First-principles data

| Formula | Space group | Case | Functional | Remark | Step-edge binding energy Eb (most favourable terrace site to most favourable step site, positive for attraction to the step) [eV] | ΔE_step per unit step length (B, terrace → step) [meV/Å] | Dilute-limit Boltzmann estimate of log10(best step site occupancy/best terrace site occupancy) at 25 °C | Dilute-limit Boltzmann estimate of log10(best step site occupancy/best terrace site occupancy) at 200 °C | Dilute-limit Boltzmann estimate of log10(best step site occupancy/best terrace site occupancy) at 400 °C |
|---|---|---|---|---|---|---|---|---|---|
| copper (Cu) | Fm-3m | atomic B adsorbate on the (111)-oriented surface, unreconstructed, with the B step (close-packed, with a triangular microfacet), on the vicinal (332) surface with terraces 11.7 Å wide, one B per 7.6 Å of step | r2SCAN+rVV10 on rescaled PBEsol geometries | this method missed its lab check | 0.87 | -115 | 14.7 | 9.3 | 6.5 |